First-principles data

WHfMoReSe8 in Pmm2, No. 25; r2SCAN+rVV10 (remark: doubtful); largest atomic spin magnetic moment: 0.417 μ_B
rhombohedral WS2, two-dimensional crystal, 3 layers thick; PBE+D3(BJ) (remark: doubtful); E_vac − E_CBM: 4.01 eV
In5P4Sb in I-4m2, (100) surface, 4.3 Å film; optB88-vdW; E_vac − E_CBM: 3.76 eV
Cu2ZnSnS4 in I-42m, neutral Cu-on-Sn antisite, 32-atom cell; DFT-PBEsol; mean outward displacement of first-shell atoms from the defect site: -0.176 Å; maximum atomic displacement in the host lattice: 0.180 Å
orthorhombic V2O5 in Pmmn, No. 59, two-dimensional crystal, 1-layer; HSEsol; ionization energy: 9.93 eV
In4NPAs2 in R3m, (11-20) surface, 8.1 Å film; DFT (r2SCAN) (remark: doubtful: it includes the strain energy of another functional's geometry); surface energy per unit area: 0.42 J/m2
CrB-type SrSi, (001) surface, slab thickness = 12.2 Å; DFT-PBE; calculated band gap Eg: 0.00 eV
Zn2HfGeO6 in R3, No. 146, vanadium substituting for germanium, site fraction 1/4; DFT-PBEsol; unit cell dimension a: 5.142 Å; lattice parameter c: 13.77 Å; average of the 6 shortest interatomic distances from the doping site: 1.935 Å; ΔV/V (per-atom volumes): 0.293 %
LaPd2As2 in I4/mmm, (100) surface, 8.5 Å film; RPBE; workfunction: 3.71 eV
ZrTi2N3 in Immm, No. 71, (010) surface, slab thickness = 4.4 Å; DFT-PBE; mean NN distance: 2.107 Å; separation of the film's two opposite outermost atomic planes: 2.304 Å; min. internuclear distance: 2.078 Å
InSc2N3 in Immm, No. 71, (010) surface, slab thickness = 4.5 Å; DFT (LDA) (remark: doubtful: it includes the strain energy of another functional's geometry); surface energy per unit area: 1.26 J/m2
In2AlP2As in P3m1, No. 156, (11-20) surface, slab thickness = 4.2 Å; r2SCAN+D3(BJ); E_vac − E_CBM: 3.57 eV
ordered Ga0.4Al0.6As in R3m, No. 160; DFT-PBE; ΔEf: -0.43 eV atom⁻¹
ordered Sn0.2Si0.8C in P3m1, No. 156, neutral carbon interstitial (C_i), 30-site supercell; DFT-PBE; maximum atomic displacement in the host lattice: 0.617 Å
Hf2ZrSe6 in P-31m, No. 162, two-dimensional crystal, 3 layers thick; PBE+D3(BJ); cleaving energy: 0.46 J/m2
NiSnSb2 in R3m, No. 160, (11-20) surface, slab thickness = 6.3 Å; DFT (LDA); surface energy per unit area: 0.41 J/m2